We ran HSE06 with r2SCAN's spin-orbit shift on HfS2 on SiH and found that its calculated band gap Eg of SiH is 2.91 eV and its calculated band gap Eg of HfS2 is 2.01 eV.
When WSSe on MoSe2 is calculated with HSE06 with r2SCAN's spin-orbit shift, the calculated band gap Eg of MoSe2 is 1.79 eV and the calculated band gap Eg of WSSe is 1.90 eV.